Computed values

## Mg3Cd2Zn2O7 (Cm)
DD-RSH-CAM results
calculated largest energy gap near the Fermi level: 3.758 eV
calculated energy separation between the highest filled and lowest empty states: 3.758 eV

## V2NbMoS8 (Imm2), titanium substitutional on vanadium (Ti_{V}), 1 out of 4
rVV10 results
substitution energy: -0.80 eV

## HfZr3CN3 (P4mm)
HISS results
DOS near EF (about ±0.2 eV): 0.239 states/eV per atom

## InGa6AlN8 (F-43m), neutral nitrogen vacancy (VN) (next to 3 Ga and 1 In), calculated in a cell of 32 atoms
RS-DDH results
calculated largest energy gap near the Fermi level: 1.958 eV
calculated energy separation between the highest filled and lowest empty states: 0.000 eV

## ScCoC2 (P4/nmm), (100) surface, 5.0 Å film
DFT (PBEsol) results
γ_surf: 2.54 J/m2

## AgCd2AlS4(100) surface (I-42m), t_film = 14.3 Å
vdW-DF2 results
remark: doubtful: it includes the strain energy of another functional's geometry
γ_surf: 0.69 J/m2

## RbK2PtO4 (I-4m2)
DFT (PBEsol) results
lowest q = 0 optical phonon frequency ν_opt (minus sign if imaginary): 74.72 1/cm

## Nb6MnRh (Pm-3), neutral rhodium vacancy (VRh), calculated in a cell of 32 atoms
DFT (LDA) results
DOS near EF (about ±0.4 eV): 1.093 states/eV per atom